{"formula": "Rh2LaGe2", "sg": "I4/mmm, tetragonal", "xc": "r²SCAN", "heat of formation [eV atom⁻¹]": -0.97}